DFT results

Ta<sub>4</sub>Nb<sub>4</sub>As<sub>3</sub>P<sub>5</sub> in Pm (+1.6% uniaxial strain along [100], other dimensions held) was studied in WC, where its mean density of states in a window of roughly ±0.4 eV centred on E<sub>F</sub> equals 0.247 states/eV per atom.
HfMoSi in Pnma was studied in DFT-LDA (remark: doubtful: the average over energy may be far from the value at the Fermi level itself, and can even change the other way), where its mean density of states in a window of roughly ±0.4 eV centred on E<sub>F</sub> equals 0.434 states/eV per atom.
Within GGA-PBE, Ni<sub>4</sub>Bi<sub>3</sub>Sb in P-3m1 (P-3m1 order with 25% unlike pairs) is found to have a mean density of states in a window of roughly ±0.4 eV centred on E<sub>F</sub> of 0.597 states/eV per atom.
beta-NiZn in Pm-3m was studied in GGA-PBE, where its mean density of states in a window of roughly ±0.4 eV centred on E<sub>F</sub> equals 0.496 states/eV per atom.
ZrTa<sub>7</sub>Si<sub>8</sub> in Pmmm was studied in GGA-PBEsol, where its mean density of states in a window of roughly ±0.4 eV centred on E<sub>F</sub> equals 0.412 states/eV per atom.
Hf<sub>3</sub>VO<sub>8</sub> in Cmmm was studied in GGA-PBEsol (remark: doubtful), where its mean density of states in a window of roughly ±0.4 eV centred on E<sub>F</sub> equals 0.211 states/eV per atom and its spin polarization near E<sub>F</sub> equals 99.88 %.
PtPdSi in P4<sub>2</sub>/mmc was studied in r²SCAN, where its mean density of states in a window of roughly ±0.4 eV centred on E<sub>F</sub> equals 0.356 states/eV per atom.
Within GGA-PBEsol, Ti3VSi8 in C222 (+1% biaxial strain in the (001) plane) is found to have a mean density of states in a window of roughly ±0.4 eV centred on E<sub>F</sub> of 0.340 states/eV per atom, a strain energy per atom of 3.416 meV atom⁻¹ and an average in-plane normal stress (+ tensile, − compressive) of 3.971 GPa.
Pt2Ge in Pnma was studied in revPBE, where its mean density of states in a window of roughly ±0.4 eV centred on E<sub>F</sub> equals 0.252 states/eV per atom.
Within GGA-PBEsol, MgVPCl in P4/mmm (-0.75% biaxial strain in the (001) plane) (remark: doubtful) is found to have a mean density of states in a window of roughly ±0.4 eV centred on E<sub>F</sub> of 0.688 states/eV per atom.
Within DFT-LDA, Ti2Ta3Nb3C4 in P3m1 (remark: doubtful) is found to have a mean density of states in a window of roughly ±0.4 eV centred on E<sub>F</sub> of 0.591 states/eV per atom.
Within GGA-PBEsol, Ti2S3Te in R-3m is found to have a mean density of states in a window of roughly ±0.4 eV centred on E<sub>F</sub> of 0.339 states/eV per atom.
Within GGA-PBE, Ti<sub>3</sub>V<sub>3</sub>Al<sub>2</sub>C<sub>4</sub> in P3m1 (on the lattice of Ti3Ta3Al2C4) is found to have a mean density of states in a window of roughly ±0.4 eV centred on E<sub>F</sub> of 0.506 states/eV per atom.
Within PBE+D3(BJ), ZrPt<sub>3</sub>Se<sub>8</sub> in C2/m (+3% uniaxial strain along [001], other dimensions held) is found to have a mean density of states in a window of roughly ±0.4 eV centred on E<sub>F</sub> of 0.256 states/eV per atom, a strain energy per atom of 6.937 meV atom⁻¹ and a uniaxial stress σ (positive in tension) of 3.405 GPa.
Si<sub>3</sub>C in P3m1 was studied in GFN1-xTB (tight binding), where its mean density of states in a window of roughly ±0.4 eV centred on E<sub>F</sub> equals 0.180 states/eV per atom.
the tungsten niobium telluride WNbTe4 in P2_1/m, monoclinic was studied in DFT-LDA, where its mean density of states in a window of roughly ±0.4 eV centred on E<sub>F</sub> equals 0.408 states/eV per atom.
MnCoNi<sub>2</sub> in Pmmm was studied in AM05, where its mean density of states in a window of roughly ±0.4 eV centred on E<sub>F</sub> equals 1.330 states/eV per atom and its maximum site-projected spin moment equals 2.589 μ_B.
TaCoAl<sub>10</sub> in R-3 was studied in WC, where its mean density of states in a window of roughly ±0.4 eV centred on E<sub>F</sub> equals 0.352 states/eV per atom.
Within TPSS, HfNbTi<sub>2</sub>O<sub>8</sub> in Pmmm (at 4 GPa) is found to have a mean density of states in a window of roughly ±0.4 eV centred on E<sub>F</sub> of 0.382 states/eV per atom.
Within DFT-LDA, WAsI in Pm (-4.5% biaxial strain in the (001) plane) is found to have a mean density of states in a window of roughly ±0.4 eV centred on E<sub>F</sub> of 0.509 states/eV per atom.
TiTa<sub>2</sub>AlCo<sub>8</sub> in P3m1 was studied in rev-vdW-DF2, where its mean density of states in a window of roughly ±0.4 eV centred on E<sub>F</sub> equals 1.258 states/eV per atom, its spin polarization near E<sub>F</sub> equals -11.08 % and its maximum site-projected spin moment equals 0.477 μ_B.
Within GGA-PBEsol, VMo<sub>7</sub>N<sub>8</sub> in P3m1 is found to have a mean density of states in a window of roughly ±0.4 eV centred on E<sub>F</sub> of 0.440 states/eV per atom.
Within GGA-PBE, LaB<sub>12</sub>Pb in P4/mmm (+2% biaxial strain in the (001) plane, other dimensions held) is found to have a mean density of states in a window of roughly ±0.4 eV centred on E<sub>F</sub> of 0.089 states/eV per atom.
Within PBE+D2, Mo<sub>10</sub>Ge<sub>3</sub>Si<sub>3</sub> in Fmm2 (-2.4% uniaxial strain along [100]) is found to have a mean density of states in a window of roughly ±0.4 eV centred on E<sub>F</sub> of 0.667 states/eV per atom.